r2SCAN+rVV10 predicts that a-Te59Se35Ge6 (remark: a learned potential made the glass; this method failed its lab check; its conductivities tend to be low) has a Allen-Feldman thermal conductivity (600 K) of 0.135 W/(m K).